DFT results

r²SCAN gives Zr6In2Al in P-62m a field gradient Vzz (In) of 17.5 ×10²¹ V/m², a field gradient's asymmetry (In) of 0.00, a quadrupole coupling size (In) of 327 MHz, a highest NQR line (In) of 54.5 MHz, a field gradient Vzz (Al) of 1.05 ×10²¹ V/m² and a field gradient's asymmetry (Al) of 0.00.